First-principles data

Calculations on atomic F adsorbed on α-cristobalite SiO2(101) with 4.9 Si-H per nm² (surface concentration 0.61E14 cm-2) with ωB97M-V//r2SCAN+rVV10 (remark: not checked against measurements; at best metastable, as a reacted form is lower in r2SCAN+rVV10; a bond of the surface opens) yield an adsorption energy (negative if bound) of -0.73 eV and an adsorption energy (against half a free F2 molecule) of 0.09 eV.